Calculated properties

[DFT (r2SCAN)] La4Cu3RhO12 (space group P-1): maximum local magnetic moment = 0.77 μB, volume magnetization μ_0M = 0.10 T, magnitude of the spin polarisation P at the Fermi energy = 99 %
[r2SCAN+U] Li2Ni3SnO8 (space group C2/m): V/N = 10.2 Å^3/atom
[hybrid DFT (HSE06)] Ca2Y2BeN4 (space group P4/nmm): calculated direct band gap = 1.36 eV
[DFT (r2SCAN)] Li₂Mo₂O₇ (space group C2): ρ = 2.43 g/cc, E_compound − E_competing phases = 43 meV atom⁻¹, cohesive energy of the solid = 5.31 eV per atom